Calculated properties

CrBaF6 (R-3m), under biaxial strain of +0.5% in the (0001) plane
functional: DFT (PBEsol)
density of states within about 0.2 eV of the Fermi level: 0.915 states/eV per atom
spin polarisation near the Fermi level: 100 %
largest spin moment on one atom: 1.695 μB
energy relative to the unstrained cell: 0.275 meV/atom
mean in-plane stress, positive in tension: 0.559 GPa

Mo3Ta4Nb2 (P-3m1)
functional: r2SCAN+SOC
density of states within about 0.2 eV of the Fermi level: 0.899 states/eV per atom

MoPt2Zn (P4/mmm), on the lattice of MoRh2Zn
functional: HSE06 hybrid DFT
density of states within about 0.2 eV of the Fermi level: 0.491 states/eV per atom
mean Fermi velocity: 4.956 10⁵ m/s

LaPdCuZn (R3m), -3.6% biaxial strain in the (11-20) plane, other dimensions held
functional: r2SCAN meta-GGA
density of states within about 0.2 eV of the Fermi level: 0.530 states/eV per atom
mean Fermi velocity: 5.271 10⁵ m/s
mean in-plane stress, positive in tension: -7.571 GPa

Zn5Mg (P-6m2)
functional: r2SCAN meta-GGA
density of states within about 0.2 eV of the Fermi level: 0.230 states/eV per atom
Drude plasma energy (mean over directions): 7.686 eV
Drude plasma energy (in the basal plane): 7.832 eV
Drude plasma energy (along c): 7.385 eV
resistivity times mean free path, ρλ (mean over directions): 11.02 10⁻¹⁶ Ω m²
resistivity times mean free path, ρλ (in the basal plane): 10.75 10⁻¹⁶ Ω m²

Cu2GeO3 (Imm2)
functional: r2SCAN meta-GGA
density of states within about 0.2 eV of the Fermi level: 0.096 states/eV per atom

NiMoTi2 (Fm-3m)
functional: v2-sregTM
density of states within about 0.2 eV of the Fermi level: 0.523 states/eV per atom
mean Fermi velocity: 3.422 10⁵ m/s

Al2Cu5Au (I4/mmm)
functional: r2SCAN meta-GGA
density of states within about 0.2 eV of the Fermi level: 0.299 states/eV per atom

In3Nb5 (Cmmm)
functional: DFT-LDA
density of states within about 0.2 eV of the Fermi level: 0.657 states/eV per atom

WMoRu2 (Cmmm)
functional: HSE12
density of states within about 0.2 eV of the Fermi level: 0.780 states/eV per atom
mean Fermi velocity: 5.988 10⁵ m/s

ScY3C2Te2 (P3m1), keeping the Y3ScC2Se2 lattice
functional: optB88-vdW
density of states within about 0.2 eV of the Fermi level: 0.154 states/eV per atom

SnCu2Te3 (Imm2), under biaxial strain of -0.8% in the (001) plane
functional: PBEsol+D3
density of states within about 0.2 eV of the Fermi level: 0.144 states/eV per atom

Heusler SnNi2V (Fm-3m)
functional: DFT (PBEsol)
density of states within about 0.2 eV of the Fermi level: 1.172 states/eV per atom
mean Fermi velocity: 1.993 10⁵ m/s
spin polarisation near the Fermi level: 49.57 %
largest spin moment on one atom: 0.579 μB

hafnium digermanide (HfGe2) (Fddd), keeping the TiGe2 lattice
functional: r2SCAN+SOC
density of states within about 0.2 eV of the Fermi level: 0.271 states/eV per atom

AgCoBa2C (P4/mmm), 1.5 GPa
functional: DFT (PBEsol)
density of states within about 0.2 eV of the Fermi level: 0.575 states/eV per atom

PdTi (P4/nmm), keeping the TiAg lattice
functional: revTPSS
density of states within about 0.2 eV of the Fermi level: 1.124 states/eV per atom
mean Fermi velocity: 2.313 10⁵ m/s

TaTiMoRh (P4mm)
functional: DFT (PBEsol)
density of states within about 0.2 eV of the Fermi level: 0.554 states/eV per atom
mean Fermi velocity: 3.054 10⁵ m/s
shear modulus (Hill average): 72.27 GPa
Young's modulus (Hill average): 195.7 GPa
elastic constant C11: 336.8 GPa
elastic constant C12: 189.1 GPa

PdAu2InSb (P3m1)
functional: HISS
remark: doubtful: it relaxed to a cell whose proportions differ from the given one's by over 8%
density of states within about 0.2 eV of the Fermi level: 0.268 states/eV per atom
elastic constant C11: 121.8 GPa
elastic constant C12: 118.1 GPa
elastic constant C13: 91.09 GPa
elastic constant C33: 94.94 GPa
elastic constant C44: 19.34 GPa

Sn2Pd (Pnnm)
functional: DFT (PBEsol)
density of states within about 0.2 eV of the Fermi level: 0.427 states/eV per atom

MgZr2Rh3 (P4/mmm), on the lattice of MgTi2Rh3
functional: OFR2
density of states within about 0.2 eV of the Fermi level: 0.626 states/eV per atom

PtMn2Cr (P4/mmm)
functional: HSE06 hybrid DFT
remark: doubtful
density of states within about 0.2 eV of the Fermi level: 0.187 states/eV per atom
spin polarisation near the Fermi level: -53.24 %
largest spin moment on one atom: 3.775 μB

Mo2Nb2CN3 (Pmm2)
functional: SCAN
density of states within about 0.2 eV of the Fermi level: 0.261 states/eV per atom

BiMg2N (R-3m)
functional: DFT-LDA
density of states within about 0.2 eV of the Fermi level: 0.123 states/eV per atom

IrGa2 (Fm-3m)
functional: N12
density of states within about 0.2 eV of the Fermi level: 0.432 states/eV per atom
mean Fermi velocity: 8.633 10⁵ m/s
shear modulus (Hill average): 30.37 GPa
Young's modulus (Hill average): 85.36 GPa
elastic constant C11: 178.5 GPa
elastic constant C12: 136.6 GPa

La5Si (Cmmm)
functional: HSE06 hybrid DFT
density of states within about 0.2 eV of the Fermi level: 0.986 states/eV per atom

VZr2C3 (I4/mmm), keeping the Zr2TiC3 lattice
functional: r2SCAN meta-GGA
density of states within about 0.2 eV of the Fermi level: 0.395 states/eV per atom
Drude plasma energy (mean over directions): 4.173 eV
Drude plasma energy (in the basal plane): 4.030 eV
Drude plasma energy (along c): 4.444 eV
resistivity times mean free path, ρλ (mean over directions): 13.64 10⁻¹⁶ Ω m²
resistivity times mean free path, ρλ (in the basal plane): 13.90 10⁻¹⁶ Ω m²

rock-salt indium monoselenide, (001)-plane biaxial strain: +2.25%, cell clamped out of plane
functional: HSE06 hybrid DFT
density of states within about 0.2 eV of the Fermi level: 0.445 states/eV per atom
mean Fermi velocity: 8.964 10⁵ m/s
energy relative to the unstrained cell: 8.353 meV/atom
mean in-plane stress, positive in tension: 2.196 GPa

ZnSiAs2 (R3m)
functional: MS-PBEl
density of states within about 0.2 eV of the Fermi level: 0.114 states/eV per atom

TaInS2 (P-6m2), -1.2% uniaxial strain along [0001]
functional: WC
density of states within about 0.2 eV of the Fermi level: 0.312 states/eV per atom
mean Fermi velocity: 4.799 10⁵ m/s
energy relative to the unstrained cell: 1.089 meV/atom
uniaxial stress, positive in tension: -1.664 GPa

molybdenum disilicide (MoSi2) (Cmcm)
functional: HSEsol
density of states within about 0.2 eV of the Fermi level: 0.277 states/eV per atom

TaNTe (R-3m)
functional: vdW-DF-cx
density of states within about 0.2 eV of the Fermi level: 0.304 states/eV per atom

Si2CGe (P3m1), +2.4% biaxial strain in the (0001) plane, other dimensions held
functional: vdW-DF3-opt1
density of states within about 0.2 eV of the Fermi level: 0.191 states/eV per atom
mean Fermi velocity: 4.168 10⁵ m/s
energy relative to the unstrained cell: 12.34 meV/atom
mean in-plane stress, positive in tension: 5.329 GPa